When a tellurium atom occupying an arsenic lattice site paired with a vacant gallium site (Te_As–Va_Ga) in ZB gallium arsenide (charge -2, atom: Te with 3 Ga at 2.63 Å, part of the defect) is calculated with r²SCAN, the ground-state partial charge on tellurium from Bader analysis is -0.39 e.
We ran r²SCAN on a sodium atom occupying a cadmium lattice site paired with a vacant tellurium site (Na_Cd–Va_Te) in zinc-blende cadmium telluride (charge +1, atom: Te with 3 Cd at 2.79 to 2.81 Å and 1 Na at 2.95 Å, 3.0 Å from the defect) and found that its ground-state partial charge on tellurium from Bader analysis is -0.74 e and its change in Te Bader charge relative to the perfect crystal is -0.13 e.